First-principles data

HfZrTiNiPd3As4 (Pm, No. 6) was studied in r²SCAN, where its states at the Fermi level per eV per atom of its element (As 4p) equals 0.064.